Calculated properties

With PBE0-D3(BJ)//ωB97X-D3(BJ), we obtain for the gas-phase abstraction Co(Me-amd)2 + H → Co(CH3NC(CH3)NCH2)(Me-amd) + H2 (Me-amd: N,N'-dimethylacetamidinate) (remark: the same calculation in ωB97M-V missed its lab check on transition metals' reaction enthalpies; spin-contaminated) a ΔrH(298 K) of -72.7 kJ/mol. Calculations on the gas-phase reaction MoH2Cp2 + C6H5OH → MoH2(OC6H5)Cp + CpH (second reactant: a molecular model of a phenolic hydroxyl; surface modeled: an oxidised carbon mask, or a resist) with ωB97M-V//ωB97X-D3(BJ) (remark: not checked against measurements) yield a ΔrH(298 K) of 146.8 kJ/mol, a ΔrG(100 °C, 1 bar) of 135.5 kJ/mol, a ΔrG(200 °C, 1 bar) of 133.4 kJ/mol, a ΔrG(300 °C, 1 bar) of 131.5 kJ/mol and a ΔrG(400 °C, 1 bar) of 129.7 kJ/mol. With ωB97M-V//ωB97X-D3(BJ), we obtain for the gas-phase protolysis Rh(EtCp)(chd) + HI → Rh(chd)I + EtCpH (EtCpH: 1-ethylcyclopentadiene, chd: 1,3-cyclohexadiene) (remark: this method missed its lab check on transition metals' reaction enthalpies) a ΔrH(298 K) of 63.5 kJ/mol, a ΔrG(100 °C, 1 bar) of 44.1 kJ/mol, a ΔrG(200 °C, 1 bar) of 39.2 kJ/mol, a ΔrG(300 °C, 1 bar) of 34.6 kJ/mol and a ΔrG(400 °C, 1 bar) of 30.1 kJ/mol. Calculations on the gas-phase protolysis MoBr4 + CH3CH(CH3)OH → Mo(CH3CH(CH3)O)Br3 + HBr with PBE0-D3(BJ)//ωB97X-D3(BJ) (remark: the same calculation in ωB97M-V missed its lab check on transition metals' reaction enthalpies) yield a ΔrH(298 K) of 14.3 kJ/mol. Calculations on the gas-phase silylation RhCl3 + SiHCl3 → Rh(SiCl3)Cl2 + HCl with PW6B95-D3(BJ)//ωB97X-D3(BJ) (remark: not checked against measurements; a ground state's spin is unsure) yield a ΔrH(298 K) of -84.9 kJ/mol. Calculations on the exchange reaction BBr3(g) + Al(CH3)2Cl(g) → BBr2Cl(g) + Al(CH3)2Br(g) with ωB97M-V//ωB97X-D3(BJ) (remark: not checked against measurements) yield a ΔrH(298 K) of -10.7 kJ/mol, a ΔrG(100 °C, 1 bar) of -13.8 kJ/mol, a ΔrG(200 °C, 1 bar) of -14.6 kJ/mol, a ΔrG(300 °C, 1 bar) of -15.5 kJ/mol and a ΔrG(400 °C, 1 bar) of -16.3 kJ/mol. Calculations on the gas-phase abstraction ScCp2Cl + GeH3 → ScCp2 + GeH3Cl with PBE0-D3(BJ)//ωB97X-D3(BJ) (remark: the same calculation in ωB97M-V missed its lab check on transition metals' reaction enthalpies) yield a ΔrH(298 K) of 73.2 kJ/mol. With ωB97M-V//ωB97X-D3(BJ), we obtain for the gas-phase insertion SiCl(CH3)3 + SiF2 → CH3SiCl(CH3)SiF2CH3 a ΔrH(298 K) of -110.5 kJ/mol, a ΔrG(100 °C, 1 bar) of -54.3 kJ/mol, a ΔrG(200 °C, 1 bar) of -38.3 kJ/mol, a ΔrG(300 °C, 1 bar) of -22.5 kJ/mol and a ΔrG(400 °C, 1 bar) of -6.6 kJ/mol. With PBE0-D3(BJ)//ωB97X-D3(BJ), we obtain for the gas-phase formation of Ta(NH2)4F and HF from Ta(NH2)3F2 and NH3 by protonolysis (remark: the same calculation in ωB97M-V missed its lab check on transition metals' reaction enthalpies) a ΔrH(298 K) of 102.4 kJ/mol. With PW6B95-D3(BJ)//ωB97X-D3(BJ), we obtain for the gas-phase reaction HfCl4 + B(OH)(OSiH3)2 → Hf(OB(OSiH3)2)Cl3 + HCl (second reactant: a molecular model of boron's hydroxyl; surface modeled: silica) (remark: not checked against measurements; the new group bends back onto the metal, which a surface may not allow) a ΔrH(298 K) of -0.4 kJ/mol. Calculations on the gas-phase ligand exchange Sn(CH3)4 + Si2H6 → SnH(CH3)3 + CH3SiH2SiH3 with ωB97M-V//ωB97X-D3(BJ) (remark: not checked against measurements) yield a ΔrH(298 K) of -14.8 kJ/mol, a ΔrG(100 °C, 1 bar) of -22.7 kJ/mol, a ΔrG(200 °C, 1 bar) of -25.0 kJ/mol, a ΔrG(300 °C, 1 bar) of -27.3 kJ/mol and a ΔrG(400 °C, 1 bar) of -29.5 kJ/mol. Calculations on the exchange reaction HfH2Cl2(g) + BH3(g) → HfH3Cl(g) + BH2Cl(g) with ωB97M-V//ωB97X-D3(BJ) (remark: not checked against measurements) yield a ΔrH(298 K) of 117.8 kJ/mol, a ΔrG(100 °C, 1 bar) of 114.0 kJ/mol, a ΔrG(200 °C, 1 bar) of 112.9 kJ/mol, a ΔrG(300 °C, 1 bar) of 111.7 kJ/mol and a ΔrG(400 °C, 1 bar) of 110.4 kJ/mol. With CCSD(T)//ωB97X-D3(BJ), we obtain for the gas-phase protolysis WCl6 + CH3CH2OH → W(CH3CH2O)Cl5 + HCl (remark: the same calculation in ωB97M-V missed its lab check on transition metals' reaction enthalpies) a ΔrH(298 K) of -74.5 kJ/mol. With PW6B95-D3(BJ)//ωB97X-D3(BJ), we obtain for the exchange reaction WOF4(g) + AlI3(g) → WOF3I(g) + AlFI2(g) (remark: not checked against measurements) a ΔrH(298 K) of 2.7 kJ/mol. With ωB97M-V//ωB97X-D3(BJ), we obtain for the gas-phase protolysis Ti(NH2)3F + NH3 → Ti(NH2)4 + HF (remark: this method missed its lab check on transition metals' reaction enthalpies) a ΔrH(298 K) of 117.4 kJ/mol, a ΔrG(100 °C, 1 bar) of 117.2 kJ/mol, a ΔrG(200 °C, 1 bar) of 116.8 kJ/mol, a ΔrG(300 °C, 1 bar) of 116.1 kJ/mol and a ΔrG(400 °C, 1 bar) of 115.3 kJ/mol. Calculations on the gas-phase ligand exchange MoH(O)2Br + AlH3 → MoH2(O)2 + AlH2Br with r2SCAN-D4//ωB97X-D3(BJ) (remark: not checked against measurements) yield a ΔrH(298 K) of -3.1 kJ/mol. Calculations on the gas-phase insertion MoCp2Cl2 + SiF2 → Mo(SiClF2)Cp2Cl with r2SCAN-D4//ωB97X-D3(BJ) (remark: the same calculation in ωB97M-V missed its lab check on transition metals' reaction enthalpies) yield a ΔrH(298 K) of -267.5 kJ/mol. With ωB97M-V//ωB97X-D3(BJ), we obtain for the gas-phase formation of Sn(CH3)2(OH)2 and CH4 from Sn(CH3)3(OH) and H2O by protonolysis a ΔrH(298 K) of -56.0 kJ/mol, a ΔrG(100 °C, 1 bar) of -50.6 kJ/mol, a ΔrG(200 °C, 1 bar) of -49.3 kJ/mol, a ΔrG(300 °C, 1 bar) of -48.1 kJ/mol and a ΔrG(400 °C, 1 bar) of -46.8 kJ/mol. Calculations on the gas-phase protolysis Pt(CH3)3Cp + HCOOH → Pt(HCOO)(CH3)3 + CpH with ωB97M-V//ωB97X-D3(BJ) (remark: this method missed its lab check on transition metals' reaction enthalpies) yield a ΔrH(298 K) of 48.7 kJ/mol, a ΔrG(100 °C, 1 bar) of 48.5 kJ/mol, a ΔrG(200 °C, 1 bar) of 48.1 kJ/mol, a ΔrG(300 °C, 1 bar) of 47.6 kJ/mol and a ΔrG(400 °C, 1 bar) of 47.1 kJ/mol. With CCSD(T)//PBE0-D3(BJ), we obtain for the gas-phase reaction CoF2 + SiH4 → CoHF + SiH3F (remark: not checked against measurements; the program warned about an electronic state) a ΔH_rxn at 298 K of -15.8 kJ/mol. With PBE0-D3(BJ)//ωB97X-D3(BJ), we obtain for the gas-phase formation of WO(NH2)2Cl2 and HCl from WO(NH2)Cl3 and NH3 by protonolysis (remark: the same calculation in ωB97M-V missed its lab check on transition metals' reaction enthalpies) a ΔrH(298 K) of 13.3 kJ/mol. Calculations on the gas-phase silylation VOCl3 + SiH2Cl2 → VO(SiHCl2)Cl2 + HCl with CCSD(T)//ωB97X-D3(BJ) (remark: not checked against measurements; a species has a lower, rearranged form) yield a ΔrH(298 K) of 97.0 kJ/mol. With PBE0-D3(BJ)//ωB97X-D3(BJ), we obtain for the gas-phase formation of CH3B(CH3)PH2 and CH4 from B(CH3)3 and PH3 by protonolysis a ΔrH(298 K) of -22.5 kJ/mol. With ωB97M-V//ωB97X-D3(BJ), we obtain for the gas-phase ligand exchange NiCl2 + SiH2I2 → NiClI + SiH2ClI (remark: not checked against measurements) a ΔrH(298 K) of -31.0 kJ/mol, a ΔrG(100 °C, 1 bar) of -35.1 kJ/mol, a ΔrG(200 °C, 1 bar) of -36.2 kJ/mol, a ΔrG(300 °C, 1 bar) of -37.3 kJ/mol and a ΔrG(400 °C, 1 bar) of -38.4 kJ/mol.